Computed values

[r2SCAN] Co on the Al site at the coincidence interface between Al₃Sc(111) and N-terminated TiN(111), most stable site, solute coverage 1 atom per 0.87 nm², 1:4 coincidence cell, 0° rotation, TiN strained -3.4% and -3.4% (remark: an idealized interface, with no sites tried inside the TiN): minimum Co-Sc distance from the solute = 2.74 Å, minimum Co-Al distance from the solute = 2.77 Å, net Bader charge of the Co solute = -1.10 e, on-site moment of the Co solute by Hirshfeld population analysis = 1.42 Bohr magnetons, Voronoi volume VV of solute Co = 16.1 Å^3